Simulation summary

r²SCAN-D4//ωB97X-D3(BJ) run on the gas-phase dissociative ionization e⁻ + ZrF2(NH2) → ZrF2 + NH2⁺ + 2 e⁻ (remark: not checked against measurements; a ground state's spin is unsure) finished: thermochemical threshold energy at 0 K = 15.55 eV
r2SCAN run on amorphous In-Ga-Zn oxide (In:Ga:Zn = 4:2:3), Ga atom (bonded to 5 O; 3.35 Å from the defect) at an O vacancy holding two H (charge +2; as one H on metal and a hydroxyl; the missing O was bonded to 2 In and 2 Ga; nearest metals Ga at 1.8 Å, Ga at 2.2 Å, In at 2.4 Å, In at 2.5 Å and Zn at 3.5 Å) (remark: not checked against measurements; a learned potential made the glass; without the cell's charged background, about 0.2 eV higher per unit of positive charge; with the core hole its sign may differ) finished: initial-state Ga 1s binding-energy shift (relative to its element's mean in the defect-free film) = 0.09 eV, initial-state Ga 1s binding-energy shift (relative to the same atom without the defect) = 0.09 eV
PBEsol run on diamond cubic Si [Fd-3m], Ca interstitial migration, path: the lowest for long-range travel, charge +2 (remark: the same calculation in r2SCAN missed its lab check) finished: migration volume (positive if pressure raises the barrier) = 3.3 Å³, slope of the migration barrier with tensile biaxial strain in the (001) plane = -23 meV/%, slope of the migration barrier with tensile strain under uniaxial stress along [110] (minimum over orientations) = -68 meV/%, slope of the migration barrier with tensile strain under uniaxial stress along [110] (maximum over orientations) = 47 meV/%
transition-state theory on optB88-vdW//r²SCAN+rVV10 run on bare ruthenium(0001), reaction [C5H6O2]H* + RuCpEt(CO)2 → [C5H6O2]Ru(C5H5)(CO)2* + C2H6 (RuCpEt(CO)2 = dicarbonyl(cyclopentadienyl)(ethyl)ruthenium) at a full inhibitor layer of acetylacetone (enol) (bound by Hacac → C5H7O2* + ½ H2; 2.5 per nm²), 1.57 nm² supercell, gas pressure 10 Pa (remark: not checked against measurements; an upper limit; assumes that the by-product leaves freely; the final products' energy is unknown; with estimated vibrations) finished: log10 of the net rate per site in s⁻¹, ignoring competing reactions (150 °C) = -16.3, log10 of the net rate per site in s⁻¹, ignoring competing reactions (250 °C) = -13.8, log10 of the net rate per site in s⁻¹, ignoring competing reactions (350 °C) = -12.0
r²SCAN+rVV10 run on antipolar orthorhombic (Pbca) HfO2 with Ce on 6.25% of the cation sites, clamped to the polar phase's (111) plane at +1% biaxial strain, in its own lowest orientation, one quasi-random Hf30Ce2O64 cell finished: mean Bader charge of Ce = 2.42 e, mean Bader charge of Hf = 2.73 e, mean Bader charge of O = -1.36 e
PBE0-D3(BJ) on r²SCAN+rVV10 geometries run on borophosphosilicate glass with three B and two P to 14 Si (modelled as Si28B6P4O75), reaction P=O + NH3 → P(NH2)-OH of one molecule with one P=O bond, at one 1.45 Å bond picked as typical, with the attacked P bonded to O at 1.45, O at 1.57, O at 1.57 and O at 1.60 Å, and the double bond's O to 1 P (remark: not checked against measurements; the glass is a bond-switching model; other bonds change too) finished: energy of the molecule beside the bond before it reacts (relative to the free gas and the empty glass) = 0.28 eV
PBEsol on rescaled r²SCAN geometries (VASP) run on cubic GaP (gallium phosphide) [F-43m], carbon on a gallium site at an antiphase domain boundary lying on (110), laterally displaced from the ideal structure, net charge +1 e (e > 0) (remark: not checked against measurements; the reference site may not be converged) finished: segregation energy (on the site nearest the fault plane, negative if bound) = -0.693 eV
rev-vdW-DF2//r²SCAN+rVV10 run on bare tungsten(110), reaction AlMe2(OiPr) → AlMe(OiPr)* + Me* (AlMe2(OiPr) = isopropoxodimethylaluminium) at a full inhibitor layer of butanethiol (bound by BuSH → C4H9* + S* + ½ H2; 2.7 per nm²), 1.48 nm² supercell (remark: not checked against measurements; from a constrained structure, not a true saddle; the inhibitors move aside, over an unknown barrier; the top may be a constrained point on the way into the layer) finished: transition-state energy (relative to the separated reactants) = 0.01 eV, shift of the transition-state energy by the inhibitor (inhibited less uninhibited surface, each at its best site) = 2.57 eV
HSE06 run on interstitial H at the interfaces of Si3N4 on both polar surfaces of Al0.25Ga0.75N, 1.4 Å into the amorphous Si3N4 from interface 1, the metal face, (0001), of Al0.25Ga0.75N against Si3N4, bonded to 1 N at charge +1, bonded to 1 Si at charge -1, Fermi level at the VBM of Al0.25Ga0.75N, against H2 molecules (remark: one site in one model; not checked against measurements) finished: formation energy (charge +1) = -2.83 eV
HSE06 run on anatase TiO2 [I41/amd], vacant Ti site (Va_Ti), most stable configuration of each charge state (remark: a doubtful state; the supercell may bias an open shell's anisotropy; not checked against measurements) finished: transition level above the valence band top at a hydrostatic volume change of -1.5% (0/-4) = 1.856 eV, transition level above the valence band top at -2% biaxial strain in the (001) plane (0/-4) = 2.069 eV, transition level above the valence band top at -1% strain under uniaxial stress along [100] in the most favourable orientation (0/-4) = 1.913 eV
PBEsol on rescaled r²SCAN geometries run on cubic Mo [Im-3m], N-O interstitial pair, 108-atom host supercell (remark: not checked against measurements; the interaction reaches far, so further shells and periodic images may matter) finished: binding energy (of the most stable configuration found, positive if they attract) = 0.525 eV
PBE0-D3(BJ) run on gas-phase reaction SnH2(OMe2) → SnH2 + Me2O (remark: not checked against measurements) finished: bond dissociation enthalpy at 298 K = 62.2 kJ/mol, reaction entropy at 298 K and 1 bar = 130 J/(mol K)
rev-vdW-DF2 run on Rh(acac)3 on Rh(211), acac: acetylacetonate finished: shortest bond from adsorbate C to surface Rh = 2.15 Å, shortest bond from adsorbate O to surface Rh = 2.08 Å, longest C-C bond length within the adsorbate = 1.51 Å, longest Rh-O bond length within the adsorbate = 2.03 Å, longest C-O bond length within the adsorbate = 1.38 Å
transition-state theory on r²SCAN-D4//PBE0-D3(BJ) run on gas-phase reaction Ge(NMe2)4 → GeH(NMe2)3 + MeN=CH2 (remark: not checked against measurements) finished: log10 of the high-pressure rate constant in s⁻¹ (200 °C) = -17.6, log10 of the high-pressure rate constant in s⁻¹ (300 °C) = -12.1, log10 of the high-pressure rate constant in s⁻¹ (400 °C) = -8.2
r2SCAN run on AlN (wurtzite), Lu content 4.17% of cation sites, stress-free, single Al46Lu2N48 special quasirandom structure, lowest-barrier path found without constraints for polarization reversal in 48 formula units (remark: not checked against measurements) finished: switching barrier = 82.3 meV per formula unit
PBE0-D3(BJ)//ωB97X-D3(BJ) run on e + FeH2(CO)4 → H + FeH(CO)4+ + 2e (dissociative ionization, gas phase) (remark: not checked against measurements) finished: thermochemical threshold energy at 0 K = 10.71 eV